## otherwise clean Si(001)-2×1, band of the Si-H stretch of SiH bonded to Ge and two Si (one mode per cell) at the reacting site before the step H* + Cl* → HCl(g) (at the two atoms of one dimer (Si-H and Ge-Cl)), 2.4 nm² cell
DFT (PBEsol) results
remark: not checked against measurements; rough, from few k-points
IR intensity per cell summed over both in-plane directions: 18 km/mol